Calculations on RaHgTeS (Cmc21) with r²SCAN yield a calculated Kane energy EP of the lowest direct interband transition of 1.85 eV and a calculated blueshift of the optical absorption onset from the electronic band gap of 0.11 eV.
With r2SCAN+rVV10, we obtain for trigonal CsZn2AsH2 (P-3m1, trigonal) a calculated Kane energy EP of the lowest direct interband transition of 10.24 eV and a calculated blueshift of the optical absorption onset from the electronic band gap of 0.25 eV.
With r2SCAN+rVV10, we obtain for beta-GeS2 (P21/c) a calculated Kane energy EP of the lowest direct interband transition of 0.08 eV.
With r2SCAN+D4, we obtain for LiLuC (Pnma) a calculated Kane energy EP of the lowest direct interband transition of 0.27 eV and a calculated blueshift of the optical absorption onset from the electronic band gap of 0.19 eV.
With r2SCAN+rVV10, we obtain for orthorhombic HfGeTe4 (Cmc21, orthorhombic) a calculated Kane energy EP of the lowest direct interband transition of 0.04 eV.
Calculations on monoclinic CsSb3Te2 (Cm, monoclinic) with r2SCAN+rVV10 yield a calculated Kane energy EP of the lowest direct interband transition of 2.02 eV.
With r2SCAN+rVV10, we obtain for orthorhombic K2BeTe2 (Ibam, orthorhombic) a calculated Kane energy EP of the lowest direct interband transition of 0.18 eV.
Calculations on α-Ca3Al2N4 with r²SCAN yield a calculated Kane energy EP of the lowest direct interband transition of 0.69 eV.
With r2SCAN+rVV10, we obtain for rhombohedral Pb2SBr2 (R-3m, rhombohedral) a calculated Kane energy EP of the lowest direct interband transition of 0.56 eV and a calculated blueshift of the optical absorption onset from the electronic band gap of 0.68 eV.
With r²SCAN, we obtain for rhombohedral Hg6(PF6)Te4F3 (R3, rhombohedral) a calculated Kane energy EP of the lowest direct interband transition of 0.03 eV.
With r²SCAN, we obtain for trigonal LiSr2NCl2 (P-3m1, trigonal) a calculated Kane energy EP of the lowest direct interband transition of 0.26 eV.
Calculations on orthorhombic Ag3I2Cl (Imm2, orthorhombic) with r2SCAN+rVV10 yield a calculated Kane energy EP of the lowest direct interband transition of 2.85 eV.